Calculated properties

At the DFT-r2SCAN level, monoclinic Cs2GeO3 in C2/m shows a heat of formation of -1.89 eV atom⁻¹.